First-principles data

When CoPdPt2 in R-3m is calculated with r2SCAN meta-GGA, the highest magnetic moment on any atom is 2.22 Bohr magnetons, the magnetisation μ_0M is 0.62 T, the Fermi-level spin polarization magnitude is 52 % and the energy of the lowest non-ferromagnetic order relative to the ferromagnetic state is 16 meV per magnetic atom.

When ScCoSi in P4/nmm is calculated with r2SCAN meta-GGA (remark: the magnetic order is undecided), the highest magnetic moment on any atom is 0.21 Bohr magnetons, the magnetisation μ_0M is 0.00 T, the Fermi-level spin polarization magnitude is 0.00 % and the energy of the lowest non-ferromagnetic order relative to the ferromagnetic state is -0.4 meV per magnetic atom.

We ran r2SCAN+rVV10 on La3InC24 in P-6m2 (remark: the magnetic order is undecided) and found that its highest magnetic moment on any atom is 0.06 Bohr magnetons, its magnetisation μ_0M is 0.01 T and its Fermi-level spin polarization magnitude is 0.00 %.

When La2Ni2S in R-3m is calculated with r2SCAN meta-GGA (remark: the magnetic order is undecided), the highest magnetic moment on any atom is 0.41 Bohr magnetons, the magnetisation μ_0M is 0.00 T, the Fermi-level spin polarization magnitude is 0.00 % and the energy of the lowest non-ferromagnetic order relative to the ferromagnetic state is 0.0 meV per magnetic atom.

We ran r2SCAN meta-GGA on Mn6Sn2C3 in P4_2/m and found that its highest magnetic moment on any atom is 2.99 Bohr magnetons, its magnetisation μ_0M is 1.23 T, its Fermi-level spin polarization magnitude is 33 % and its energy of the lowest non-ferromagnetic order relative to the ferromagnetic state is 45 meV per magnetic atom.

When FeB-type MnB in Pnma is calculated with r2SCAN meta-GGA, the highest magnetic moment on any atom is 2.15 Bohr magnetons, the magnetisation μ_0M is 1.46 T, the Fermi-level spin polarization magnitude is 27 % and the energy of the lowest non-ferromagnetic order relative to the ferromagnetic state is 114 meV per magnetic atom. In experiments on it, the saturation moment per atom is 0.96 μB (extrapolated to 0 K).

When Lu2MnRhO6 in P-1 is calculated with HSE06 hybrid DFT, the highest magnetic moment on any atom is 3.30 Bohr magnetons, the magnetisation μ_0M is 0.00 T and the energy of the lowest non-ferromagnetic order relative to the ferromagnetic state is -3 meV per magnetic atom.

When Ti15Sn4WO40 in P1 is calculated with r2SCANh, the highest magnetic moment on any atom is 0.57 Bohr magnetons and the magnetisation μ_0M is 0.04 T.